PtSe2 in P-3m1, on the lattice of PtS2 by HSE06 hybrid DFT → calculated bandgap 0.00 eV; vs observed: PtSe2 (1T, P-3m1): band gap 0.62 eV (film, bilayer, scanning tunneling spectroscopy)
ZrPbO2Se in No. 99, +2% biaxial strain in the (100) plane by DFT-LDA → calculated bandgap 1.80 eV
AlInN2 in Pm, Pm order with 56% unlike pairs by PBE0@PBE (remark: doubtful: the cells may differ in a second way, such as a distortion that only some of them made, so their differences needn't come from the stated change) → calculated bandgap 2.84 eV; vs observed: Al0.5In0.5N (alloy, wurtzite, P63mc): optical gap 2.56 eV (film, sputtered on sapphire, degenerate n-type 10^20-10^21 cm-3, Burstein-Moss shifted)
BiPd in P63/mmc by r2SCAN meta-GGA → calculated bandgap 0.00 eV; vs observed: BiPd (orthorhombic, Cmc21): band gap 0 eV (a metal, no gap)
LiAgH2O2 in No. 6 by GGA-PBE → calculated bandgap 0.00 eV
ZrHfS2Se2, sheet by HSE06@PBE → calculated bandgap 1.64 eV
L12 Co3Pd, on the lattice of PdCu3 by GGA-PBEsol → calculated bandgap 0.00 eV
HfSiO4 in No. 216, -1.2% uniaxial strain along [111] by GW (G0W0 from PBE) → calculated bandgap 7.10 eV; vs observed: unstrained HfSiO4 (amorphous): band gap 6.0 eV
Ca2AsVO6 in I4/m, on the lattice of Ca2SbVO6 by GGA-PBE → calculated bandgap 0.00 eV
MoHfO5 in No. 6, +1.5% biaxial strain in the (001) plane by HSE06@PBE → calculated bandgap 2.04 eV
GeSi5C6 in No. 8, on the lattice of PbSi5C6 by HSE06@PBE → calculated bandgap 2.29 eV
AlBiS3 in No. 161, at 1.5 GPa by HSE06 hybrid DFT → calculated bandgap 1.95 eV
Mn2Te3 in No. 167 by DFT-LDA → calculated bandgap 0.00 eV
SnS in No. 62, -2.4% biaxial strain in the (010) plane by TASK → calculated bandgap 1.21 eV; vs observed: unstrained SnS (Pnma): band gap 1.1 eV
ZrHfO4 in No. 115 by HSE06+D3(BJ) → calculated bandgap 5.95 eV
Hf2ZrC2N in P3m1, +2.4% biaxial strain in the (0001) plane, other dimensions held by GGA-PBE → calculated bandgap 0.00 eV